Computed values

Formula	Space group	System	Functional	Remark	Substitutional energy [eV]
InAl3B2As6	P1	Zn substituting for B (site 1 of 2), 1 in 8	PBEsol	doubtful	-1.95